{"compound": "Gd2Si2O7", "space_group": "P21/c", "system": "(010) surface, 11.0 Å film", "method": "PBEsol", "surface energy per unit area [J m-2]": 1.0}
{"compound": "Ca-Pt-Zn compound CaPtZn3", "space_group": "Cmcm", "system": "(110) surface, 5.1 Å film", "method": "HSE06", "remark": "doubtful: it includes the strain energy of another functional's geometry", "surface energy per unit area [J m-2]": 0.9}
{"compound": "VRu2Zn", "space_group": "Fm-3m", "system": "(110) surface, 8.4 Å film", "method": "HSE06", "remark": "doubtful: it includes the strain energy of another functional's geometry", "surface energy per unit area [J m-2]": 2.5}
{"compound": "Nb-Ni-Sn compound NbNi2Sn", "space_group": "Fm-3m", "system": "(110) surface, 6.5 Å film", "method": "r2SCAN+rVV10", "surface energy per unit area [J m-2]": 1.8}
{"compound": "CaCo2B2N", "space_group": "I4/mmm", "system": "(100) surface, 3.4 Å film", "method": "r2SCAN", "surface energy per unit area [J m-2]": 2.0}
{"compound": "calcium lanthanum thorium nitride CaLa2ThN4", "space_group": "I4/mmm", "system": "(100) surface, 5.1 Å film", "method": "r2SCAN", "surface energy per unit area [J m-2]": 0.6}
{"compound": "Mg-Sc-Pt compound MgSc5Pt4", "space_group": "P4/mmm", "system": "(110) surface, 9.4 Å film", "method": "mBEEF", "remark": "doubtful: it includes the strain energy of another functional's geometry", "surface energy per unit area [J m-2]": 1.2}
{"compound": "tantalum vanadium carbide Ta2V2C3", "space_group": "C2/m", "system": "(001) surface, 5.0 Å film", "method": "r2SCAN", "surface energy per unit area [J m-2]": 2.4}